Simulation summary

Task: estimate the r2SCAN+rVV10 with HSE06 band edges result for hydrogen in an interstitial position in β-GaS (P6_3/mmc) (in the growth that favours it most).
Answer: E_form at the VBM (q = +1) 0.83 eV, E_form at the VBM (q = 0) 2.29 eV and E_form at the VBM (q = -1) 3.18 eV

Task: estimate the r2SCAN with HSE06 band edges result for the vanadium self-interstitial in Ba3(VO)2(PO4)4 (P-1) (in equilibrium with the phases into which the crystal would decompose) (remark: further charges may be stable).
Answer: E_form at the VBM (q = +5) -5.41 eV, E_form at the VBM (q = +4) -4.54 eV, E_form at the VBM (q = +3) -3.22 eV, E_form at the VBM (q = +2) -1.45 eV and E_form at the VBM (q = +1) 0.85 eV

Task: estimate the r2SCAN+rVV10 with HSE06 band edges result for a fluorine substitutional on tellurium in AgCuGa2Te2Se2 (C2) (in the growth that favours it most).
Answer: E_form at the VBM (q = +1) 1.28 eV, E_form at the VBM (q = 0) 2.15 eV and E_form at the VBM (q = -1) 2.24 eV

Q: What does r2SCAN with HSE06 band edges give for a carbon substitutional on arsenic in calcium gallium arsenide CaGa2As2 (R-3m) (in the growth that favours it most)?
A: The E_form at the VBM (q = 0) is 1.34 eV and the E_form at the VBM (q = -1) is 1.34 eV.

Q: What does r2SCAN with HSE06 band edges give for La on Sr's site in Sr2Bi2O7 (Imma) (site 4a at 0 0 0, in equilibrium with the phases into which the crystal would decompose) (remark: further charges may be stable; Its formation energy is below zero at every Fermi level, so either the crystal takes up this defect in bulk, or a competing phase that would limit it isn't listed)?
A: The E_form at the VBM (q = +1) is -2.00 eV and the E_form at the VBM (q = 0) is -0.35 eV.

Task: estimate the r2SCAN+rVV10 with HSE06 band edges result for a potassium substitutional on barium in BaB2Se4 (Cc) (in the growth that favours it most) (remark: further charges may be stable).
Answer: E_form at the VBM (q = 0) 0.70 eV and E_form at the VBM (q = -1) 1.26 eV

Q: What does r2SCAN with HSE06 band edges give for a silicon vacancy defect in Ba2Si5N8 (Pmn2_1) (site 2a at 0 0.6 0.47, in the growth that favours it most) (remark: further charges may be stable)?
A: The E_form at the VBM (q = -4) is 15.70 eV.

Q: What does r2SCAN+rVV10 with HSE06 band edges give for hydrogen in an interstitial position in barium yttrium copper telluride BaYCuTe3 (Cmcm) (in the growth that favours it most)?
A: The E_form at the VBM (q = +1) is 1.31 eV, the E_form at the VBM (q = 0) is 1.97 eV and the E_form at the VBM (q = -1) is 2.65 eV.

Task: estimate the r2SCAN with HSE06 band edges result for a niobium vacancy defect in magnesium niobium oxide Mg3Nb6O11 (P-3m1) (in the growth that favours it most).
Answer: E_form at the VBM (q = +1) 2.60 eV

Q: What does r2SCAN with HSE06 band edges give for a phosphorus substitutional on selenium in Ba2B4Se13 (P2_1/c) (site 4e at 0.04 0.15 0.84, in the growth that favours it most) (remark: further charges may be stable)?
A: The E_form at the VBM (q = 0) is 1.76 eV and the E_form at the VBM (q = -1) is 2.57 eV.

Q: What does r2SCAN with HSE06 band edges give for Pr on Sr's site in Sr4AlNbO8 (P21/c) (site 4e at 0.21 0.22 0.55, in the growth that favours it most) (remark: further charges may be stable)?
A: The E_form at the VBM (q = +1) is -3.80 eV.

Task: estimate the r2SCAN with HSE06 band edges result for a boron substitutional on silicon in Ga2SiSe (I-42d) (in the growth that favours it most).
Answer: E_form at the VBM (q = 0) 1.50 eV and E_form at the VBM (q = -1) 1.53 eV